DFT results

Within r²SCAN on r²SCAN+rVV10 geometries, a surface Hf atom (bonded to 3 O and 3 F, and to O of the adsorbate; 2.7 Å below the adsorbate-free surface's top heavy atom) beside intact adsorbed CO2 on non-crystalline HfO$_{2}$ carrying 6.7 fluorine atoms per nm² of surface (coverage 0.84 per nm²) (remark: one small patch, and a learned potential made the glass; the surface is metastable, as it has a lower form; a bond of the surface opens) is found to have a Bader charge of Hf (ground state) of 2.69 e and a Bader charge of Hf (with the core hole, counting its charge) of 2.87 e.